Calculated properties

Within r2SCAN+rVV10, for the best-conducting or the mean polarisation, Tl2Sr3H2 (space group I4/mmm) (wavelength: 633, thickness: 10) is found to have a lowest plasmon excitation energy (polarization-averaged or polarized along the best-conducting direction) of 2.39 eV.

rubidium auride (space group I41/amd) was studied in r2SCAN, for the best-conducting or the mean polarisation, where its lowest plasmon excitation energy (polarization-averaged or polarized along the best-conducting direction) equals 2.80 eV.

NiCa7Ge (space group P-6m2) (wavelength: 633, thickness: 10) was studied in PBEsol, for the best-conducting or the mean polarisation, where its lowest plasmon excitation energy (polarization-averaged or polarized along the best-conducting direction) equals 3.61 eV.

Within r2SCAN, for the best-conducting or the mean polarisation, InCdMg2 (space group I4/mmm) is found to have a lowest plasmon excitation energy (polarization-averaged or polarized along the best-conducting direction) of 10.67 eV.

SrPdGa3 (space group Cmcm) was studied in r2SCAN, for the best-conducting or the mean polarisation, where its lowest plasmon excitation energy (polarization-averaged or polarized along the best-conducting direction) equals 12.49 eV.

Bi2ThTe (space group Cmcm) was studied in r2SCAN, for the best-conducting or the mean polarisation, where its lowest plasmon excitation energy (polarization-averaged or polarized along the best-conducting direction) equals 15.80 eV.

Nb2MgSi2 (space group P4/mbm) (wavelength: 633, thickness: 10) was studied in PBEsol, for the best-conducting or the mean polarisation (remark: above a zero of ε1 at 1.20 eV that is too damped to count), where its lowest plasmon excitation energy (polarization-averaged or polarized along the best-conducting direction) equals 18.71 eV.

AuCu3-type In3Y (space group Pm-3m) was studied in r2SCAN, for the best-conducting or the mean polarisation, where its lowest plasmon excitation energy (polarization-averaged or polarized along the best-conducting direction) equals 12.16 eV.

rutile-type ruthenium(IV) oxide was studied in r2SCAN, for the best-conducting or the mean polarisation, where its lowest plasmon excitation energy (polarization-averaged or polarized along the best-conducting direction) equals 10.51 eV.

CaAlB4 (space group P6/mmm) was studied in r2SCAN, for the best-conducting or the mean polarisation, where its lowest plasmon excitation energy (polarization-averaged or polarized along the best-conducting direction) equals 18.87 eV.

Within r2SCAN, for the best-conducting or the mean polarisation, InMg2Y2 (space group I4/mmm) is found to have a lowest plasmon excitation energy (polarization-averaged or polarized along the best-conducting direction) of 12.02 eV.

Be2NaAs2 (space group Pnma) was studied in r2SCAN+rVV10, for the best-conducting or the mean polarisation, where its lowest plasmon excitation energy (polarization-averaged or polarized along the best-conducting direction) equals 2.56 eV.

Within r2SCAN, for the best-conducting or the mean polarisation, InTlLi (space group P4mm) is found to have a lowest plasmon excitation energy (polarization-averaged or polarized along the best-conducting direction) of 10.62 eV.

Within r2SCAN, for the best-conducting or the mean polarisation, PtOs2Zr3 (space group P-3m1) is found to have a lowest plasmon excitation energy (polarization-averaged or polarized along the best-conducting direction) of 13.96 eV.

Within r2SCAN, for the best-conducting or the mean polarisation, PdMg2Ca (space group Cmcm) is found to have a lowest plasmon excitation energy (polarization-averaged or polarized along the best-conducting direction) of 9.11 eV.

Ag4Y3Si4 (space group Immm) was studied in r2SCAN, for the best-conducting or the mean polarisation, where its lowest plasmon excitation energy (polarization-averaged or polarized along the best-conducting direction) equals 14.53 eV.

Within r2SCAN+rVV10, for the best-conducting or the mean polarisation, YOs2Si2 (space group I4/mmm) (remark: above a zero of ε1 at 2.36 eV that is too damped to count) is found to have a lowest plasmon excitation energy (polarization-averaged or polarized along the best-conducting direction) of 20.81 eV.

Within r2SCAN+rVV10, for the best-conducting or the mean polarisation, Bi4K5 (space group C2/m) is found to have a lowest plasmon excitation energy (polarization-averaged or polarized along the best-conducting direction) of 0.86 eV.

Within PBEsol, for the best-conducting or the mean polarisation, Al2AcSi2 (space group I4/mmm) (wavelength: 555, thickness: 10) is found to have a lowest plasmon excitation energy (polarization-averaged or polarized along the best-conducting direction) of 13.62 eV.

ScZrP (space group Pnma) (wavelength: 633, thickness: 10) was studied in PBEsol, for the best-conducting or the mean polarisation (remark: above a zero of ε1 at 0.59 eV that is too damped to count), where its lowest plasmon excitation energy (polarization-averaged or polarized along the best-conducting direction) equals 17.40 eV.

Ba4Sb4I3 (space group I4/mmm) was studied in r2SCAN, for the best-conducting or the mean polarisation, where its lowest plasmon excitation energy (polarization-averaged or polarized along the best-conducting direction) equals 11.80 eV.

Within r2SCAN, for the best-conducting or the mean polarisation, tantalum diselenide (space group Fd-3m) is found to have a lowest plasmon excitation energy (polarization-averaged or polarized along the best-conducting direction) of 21.02 eV.

calcium diantimonide (space group P21/m) was studied in r2SCAN+rVV10, for the best-conducting or the mean polarisation, where its lowest plasmon excitation energy (polarization-averaged or polarized along the best-conducting direction) equals 14.44 eV.

AlAuMg (space group F-43m) was studied in r2SCAN, for the best-conducting or the mean polarisation, where its lowest plasmon excitation energy (polarization-averaged or polarized along the best-conducting direction) equals 2.98 eV.

Mg3Hg2 (space group P4/mbm) (wavelength: 250, thickness: 10) was studied in PBE, for the best-conducting or the mean polarisation, where its lowest plasmon excitation energy (polarization-averaged or polarized along the best-conducting direction) equals 8.86 eV.

In2PtLi (space group Fm-3m) was studied in r2SCAN, for the best-conducting or the mean polarisation, where its lowest plasmon excitation energy (polarization-averaged or polarized along the best-conducting direction) equals 12.32 eV.

Within r2SCAN, for the best-conducting or the mean polarisation, Tl5Na3Sb (space group P63/mcm) is found to have a lowest plasmon excitation energy (polarization-averaged or polarized along the best-conducting direction) of 10.56 eV.

RhLi4H4 (space group I4/m) was studied in r2SCAN+rVV10, for the best-conducting or the mean polarisation, where its lowest plasmon excitation energy (polarization-averaged or polarized along the best-conducting direction) equals 2.84 eV.

PtSr3 (space group Cmcm) was studied in r2SCAN, for the best-conducting or the mean polarisation (remark: above a zero of ε1 at 2.97 eV that is too damped to count), where its lowest plasmon excitation energy (polarization-averaged or polarized along the best-conducting direction) equals 6.52 eV.

Within PBEsol, for the best-conducting or the mean polarisation, PdNiMg2 (space group Fm-3m) (wavelength: 633, thickness: 10) is found to have a lowest plasmon excitation energy (polarization-averaged or polarized along the best-conducting direction) of 14.05 eV.

GaAuCa (space group Pnma) was studied in r2SCAN, for the best-conducting or the mean polarisation (remark: above a zero of ε1 at 1.95 eV that is too damped to count), where its lowest plasmon excitation energy (polarization-averaged or polarized along the best-conducting direction) equals 12.42 eV.

Within r2SCAN, for the best-conducting or the mean polarisation, YNiSi (space group P63/mmc) (remark: above a zero of ε1 at 2.94 eV that is too damped to count) is found to have a lowest plasmon excitation energy (polarization-averaged or polarized along the best-conducting direction) of 15.85 eV.